r²SCAN predicts that an In atom (bonded to 6 O at 2.08 to 2.45 Å) in a-InGaZnO4 obtained at a quenching rate of 270 K ps⁻¹ (non-defective cell, melt-quench realization 5) (remark: such values missed their lab check, which had only other elements; a learned potential made the glass) has a ¹¹⁵In C_Q of -264 MHz and a quadrupole asymmetry parameter η of 0.74.